Calculated properties

crystal & case & theory & remark & average ICOHP of the Cl-H bonds for added Cl coordinated to 1 H [eV] & mean Cl-H bond order (ICOBI) for added Cl bonded to 1 H \\
\hline
originally adsorbate-free (001) facet of anatase TiO$_{2}$ after an uptake of 7.0 HCl per nm² & in-plane supercell area: 1.28 nm2 & r²SCAN+rVV10 & a rebuilt layer, which a real surface needn't reach; from a provisional projection; the starting surface has a lower form & -7.46 & 0.83 \\